Calculated properties

We ran ωB97M-V//ωB97X-D3(BJ) on gaseous Fe(dmbd)⁺ (cation of: (2,3-dimethylbutadiene)iron) and found that its ground-state spin multiplicity is 4.
When gaseous Y(EtCp) (name: (ethylcyclopentadienyl)yttrium) is calculated with ωB97M-V//ωB97X-D3(BJ) (remark: a ground state's spin is unsure), the ground-state spin multiplicity is 1.